Simulation summary

When LaBiAl2O6 (Fm-3m) is calculated with r²SCAN, the ΔHf is -2.97 eV atom⁻¹.